formula  case  method  remark  activation energy from the adsorbed state [eV]  E_TS − E(separated reactants) [eV]  energy barrier of the reverse surface reaction, from adsorbed products [eV]  overall barrier height, largest energy difference between any state and a later, higher one, counting desorption [eV]
low-cristobalite SiO₂(101) with 4.9 single silanol groups per square nanometre  reaction O-H* + SiH4 → O-SiH3* + H2 (first ligand exchange), 1.63 nm² surface cell  rev-vdW-DF2//r2SCAN+rVV10  r2SCAN+rVV10 missed its lab check on barriers  1.59  1.39  2.29  1.59